Calculations on V10AgAu (C2/m) with HSE06 yield a density of states within about 0.4 eV of the Fermi energy of 0.800 states/eV per atom. Calculations on tetragonal NaCsSe (P42/mmc) with HSE06 yield a calculated bandgap of 1.79 eV. With HISS, we obtain for H (I4/mmm) (at 1 GPa) a calculated bandgap of 10.75 eV. Measurements on H2 (solid, P63/mmc) find an optical gap of 10.9 eV (electronic excitation threshold at zero pressure). With r2SCAN, we obtain for tetragonal Sn2SrBaN4 (I-4) a ΔHf of -0.45 eV atom⁻¹. With BEEF-vdW, we obtain for tetragonal Ca3SrS4 (P4/mmm) (-0.75% uniaxial strain parallel to [110]) (remark: without LO-TO splitting) a top zone-centre optical mode of 280 cm^-1. With PBEsol+DMFT, we obtain for tetragonal Ga3Co4Ge (P4/mmm) (+1% uniaxial strain parallel to [110]) a calculated bandgap of 0.00 eV. Calculations on monoclinic Pt2RuSc3 (C2/m) with r2SCAN yield a calculated bandgap of 0.00 eV. With HSE06, we obtain for rhombohedral ZnCdMgSe3 (R3m) (keeping the MgCdZnS3 lattice) a mean NN distance of 2.426 angstrom and an avg. NN distance at the Se site (4 neighbors) of 2.454 angstrom.